Calculated properties

1. F_Ti defect 0.4 Å beneath the Si/Ti-terminated (210) surface of TiSi, axes b < c < a, F relaxes off the site: BEEF-vdW on rescaled rev-vdW-DF2 geometries (remark: the same calculation in rev-vdW-DF2 missed its lab check on pure metals) E_sub (F from HF(g) − ½H2(g), Ti to Ti(s)) 1.14 eV, segregation energy E_seg with respect to the same type of site at a depth of 5.1 Å (negative if this site is favoured) -2.97 eV
2. Rh_Al in IrAl(110) (Al/Ir-terminated, site depth 4.4 Å): r²SCAN+rVV10 on rescaled rev-vdW-DF2 geometries (remark: the same calculation in rev-vdW-DF2 missed its lab check on pure metals) formation energy of substitutional Rh on the Al site (referenced to the elemental solids) 3.74 eV
3. one Cl atom filling a single Ta vacancy 4.2 Å beneath the Si-terminated (10-12) facet of TaSi2, off-site relaxation of Cl: BEEF-vdW on rescaled rev-vdW-DF2 geometries (remark: the same calculation in rev-vdW-DF2 missed its lab check on pure metals) E_sub (Cl from HCl(g) − ½H2(g), Ta to Ta(s)) 5.92 eV
4. Cu_Mo defect 0.7 Å below the Mo(111) surface: r²SCAN+rVV10 on rescaled rev-vdW-DF2 geometries (remark: the same calculation in rev-vdW-DF2 missed its lab check on pure metals) formation energy of substitutional Cu on the Mo site (referenced to the elemental solids) 0.35 eV
5. Pt in place of one Al atom 5.8 Å below the Al-terminated RuAl(100) surface: r²SCAN+rVV10 on rescaled rev-vdW-DF2 geometries (remark: the same calculation in rev-vdW-DF2 missed its lab check on pure metals) formation energy of substitutional Pt on the Al site (referenced to the elemental solids) 2.00 eV
6. Mn_Al defect 4.7 Å below the Al(111) surface: BEEF-vdW on rescaled rev-vdW-DF2 geometries (remark: the same calculation in rev-vdW-DF2 missed its lab check on pure metals) E_f(Mn_Al) referenced to a free Mn atom and solid Al -3.84 eV
7. substitutional As at the Mo site 1.7 Å below the Si-terminated (10-11) surface of hexagonal MoSi2, off-site relaxation of As: r²SCAN+rVV10 on rescaled rev-vdW-DF2 geometries (remark: the same calculation in rev-vdW-DF2 missed its lab check on pure metals; metastable, as the impurity lies lower away from the site) substitution energy of As for Mo (As referenced to gas-phase AsH3 minus 3/2 H2, Mo to solid Mo) 1.38 eV, segregation energy E_seg with respect to the same type of site at a depth of 4.6 Å (negative if this site is favoured) -3.21 eV
8. Si_Ru defect 4.2 Å below the Ru(0001) surface: r²SCAN+rVV10 on rescaled rev-vdW-DF2 geometries (remark: the same calculation in rev-vdW-DF2 missed its lab check on pure metals) formation energy of substitutional Si on the Ru site (referenced to the elemental solids) -0.35 eV